At the PET-OMAD-S (machine-learned potential) level, MoW3N4 (Amm2) shows a G_Hill of 114.2 GPa, an isotropic Young's modulus in the Voigt–Reuss–Hill (VRH) scheme of 309.1 GPa, an isotropic Poisson ratio (VRH) of 0.353, a polycrystalline longitudinal elastic wave velocity vl of 5.879 km/s, a shear sound speed (polycrystalline) of 2.804 km/s and a Debye temperature from elastic constants of 435.1 K.
At the PBEsol level, rhombohedral LiRuSb2O6 (R3) shows a G_Hill of 37.08 GPa, an isotropic Young's modulus in the Voigt–Reuss–Hill (VRH) scheme of 95.09 GPa, a C11 of 194.3 GPa, a C12 of 90.25 GPa, a C13 of 62.80 GPa and a C33 of 50.78 GPa.